At the rev-vdW-DF2 level, an ordered monolayer of the carboxylic acid C13H10O2 (R-COOH → RCOO* + ½ H2, R = biphenyl-4-yl) on bare Cu(111) surface (3.64 molecules/nm², 1 per cell) (remark: this kind of calculation missed its lab check) shows a monolayer thickness (from the uncoated surface's top atom to the molecules', not counting H) of 9.6 Å. At the rev-vdW-DF2 level, an ordered monolayer of the thiol C8H18S (R-SH → RS* + H*, R = octyl, H* on a surface anion) on bare monoclinic HfO2(001) (2.53 molecules per nm², 2 per cell) (remark: this kind of calculation missed its lab check; includes a rearrangement of the surface) shows a monolayer thickness (from the uncoated surface's top atom to the molecules', not counting H) of 5.8 Å. According to rev-vdW-DF2, an ordered monolayer of the amine C6H7N (R-NH2 → RNH2*, R = phenyl) on bare Ru(0001) surface (3.17 molecules/nm², 1 per cell) (remark: this kind of calculation missed its lab check) has a monolayer thickness (from the uncoated surface's top atom to the molecules', not counting H) of 5.1 Å. At the rev-vdW-DF2 level, an ordered monolayer of the sulfonic acid C12H26O3S (R-SO3H → RSO3* + ½ H2, R = dodecyl) on bare Mo(110) surface (4.09 molecules/nm², 2 per cell) (remark: this kind of calculation missed its lab check) shows a monolayer thickness (from the uncoated surface's top atom to the molecules', not counting H) of 14.3 Å. At the rev-vdW-DF2 level, an ordered monolayer of the thiol C4H10S (R-SH → RS* + ½ H2, R = butyl) on bare Co(0001) surface (4.76 molecules/nm², 1 per cell) (remark: this kind of calculation missed its lab check) shows a monolayer thickness (from the uncoated surface's top atom to the molecules', not counting H) of 5.9 Å. At the rev-vdW-DF2 level, an ordered monolayer of the silanetriol C11H26O3Si (O-H* + R-Si(OH)3 → O-Si(OH)2R* + H2O, R = undecyl) on OH-terminated α-Al2O3(0001) with a bridging OH density of 15.3 nm⁻² (3.41 molecules/nm², 2 per cell) (remark: this kind of calculation missed its lab check; the silanes aren't cross-linked) shows a monolayer thickness (from the uncoated surface's top atom to the molecules', not counting H) of 11.2 Å. According to rev-vdW-DF2, an ordered monolayer of the carboxylic acid C7H6O2 (R-COOH → RCOO* + H*, R = phenyl, H* on a surface anion) on bare monoclinic WO3(001) substrate (3.69 molecules/nm², 2 per cell) (remark: this kind of calculation missed its lab check; protons moved, so the layer isn't quite the equation's product) has a monolayer thickness (from the uncoated surface's top atom to the molecules', not counting H) of 4.3 Å. According to rev-vdW-DF2, an ordered monolayer of the sulfonic acid C6H6O3S (R-SO3H → RSO3* + H*, R = phenyl, H* on a surface anion) on clean TiO2 anatase (101) (3.45 molecules/nm², 2 per cell) (remark: this kind of calculation missed its lab check) has a monolayer thickness (from the uncoated surface's top atom to the molecules', not counting H) of 5.8 Å.